{"formula": "gaseous ReOF3⁻", "case": "doublet, anion of: trifluorooxorhenium", "xc": "ωB97X-D3(BJ)", "R_Re–O [Å]": 1.684, "shortest central atom–ligand distance d(Re–F) [Å]": 1.920, "max. central atom-ligand distance d(Re-F) [Å]": 1.926, "smallest F–Re–F bond angle [deg]": 83, "largest angle subtended at Re by two F atoms [deg]": 167, "smallest F–Re–O bond angle [deg]": 97}
{"formula": "gaseous Re(OH)", "case": "name: hydroxorhenium", "xc": "ωB97X-D3(BJ)", "R_Re–O [Å]": 1.870}
{"formula": "gaseous ReO2Me⁻", "case": "doublet, anion of: methyldioxorhenium", "xc": "ωB97X-D3(BJ)", "rhenium–oxygen distance (centre to ligand) [Å]": 1.723, "R_Re–C [Å]": 2.120, "C–Re–O valence angle [deg]": 115, "oxygen–rhenium–oxygen angle [deg]": 130}
{"formula": "gaseous Re(OH)3⁺", "case": "quartet, cation of: trihydroxorhenium", "xc": "ωB97X-D3(BJ)", "remark": "a ground state's spin is unsure", "rhenium–oxygen distance (centre to ligand) [Å]": 1.823, "oxygen–rhenium–oxygen angle [deg]": 120}
{"formula": "gaseous ReO2⁻", "case": "triplet, anion of: rhenium dioxide", "xc": "ωB97X-D3(BJ)", "rhenium–oxygen distance (centre to ligand) [Å]": 1.726, "oxygen–rhenium–oxygen angle [deg]": 135}
{"formula": "gaseous ReO2(NH2)⁻", "case": "doublet, anion of: amidodioxorhenium", "xc": "ωB97X-D3(BJ)", "rhenium–oxygen distance (centre to ligand) [Å]": 1.724, "R_Re–N [Å]": 1.971, "N–Re–O valence angle [deg]": 118, "oxygen–rhenium–oxygen angle [deg]": 124}
{"formula": "gaseous Re(OH)2", "case": "name: dihydroxorhenium", "xc": "ωB97X-D3(BJ)", "remark": "a ground state's spin is unsure", "rhenium–oxygen distance (centre to ligand) [Å]": 1.873, "oxygen–rhenium–oxygen angle [deg]": 165}
{"formula": "gaseous ReO2Cl3", "case": "name: trichlorodioxorhenium", "xc": "ωB97X-D3(BJ)", "rhenium–oxygen distance (centre to ligand) [Å]": 1.667, "shortest central atom–ligand distance d(Re–Cl) [Å]": 2.287, "max. central atom-ligand distance d(Re-Cl) [Å]": 2.305, "smallest Cl–Re–Cl bond angle [deg]": 82, "largest angle subtended at Re by two Cl atoms [deg]": 163, "smallest Cl–Re–O bond angle [deg]": 95}